Formula  System  Functional  Remark  ETS(covered) − ETS(clean), both relative to the gas phase [eV]
reaction Rh(acac)(cod)* → Rh(CH3C(O)CHC(CH2)O)(cod)* + H* on Rh(211) precovered with 11.2 H per nm²  1.78 nm² cell, acac: acetylacetonate, cod: 1,5-cyclooctadiene  rev-vdW-DF2  this method missed its lab check on clean surfaces' barriers; the clean surface was searched harder than the layer; it binds differently on the clean surface  1.45